Calculated properties

With DFT (PBEsol), we obtain for the band of the O-H stretch of weakly hydrogen-bonded OH bonded to Si (2 modes per cell) at the reacting site after the step O-H* + SiMe3(NMe2) → O-SiMe3* + HNMe2 on low-cristobalite SiO2(101) (single-silanol coverage: 4.9 nm⁻²) (1.6 nm² supercell) (remark: not checked against measurements; the product may have lower forms) an integrated IR absorption intensity per cell, polarised along the surface normal of 100 km/mol.
With r2SCAN+rVV10, we obtain for the band of the wag of SiH2 bonded to Cl and Ge (one mode per cell) at the reacting site after the step SiH3Cl(g) → SiH2Cl* + H* (at the two atoms of one dimer (bare Si and bare Ge)) on clean Si(001)-(2×1) surface (2.4 nm² supercell) (remark: not checked against measurements; the product may have lower forms) an integrated IR absorption intensity per cell, polarised along the surface normal of 62 km/mol.